First-principles data

YInGa2O6 [P-3m1] was studied in GGA-PBEsol, where its static k value equals 15.6.
NbHf3O8 [P2/m] (+3% uniaxial strain along [010], other dimensions held) was studied in GGA-PBE (remark: doubtful), where its density of electronic states g(E) within roughly 0.4 eV on either side of the Fermi level equals 0.300 states/eV per atom.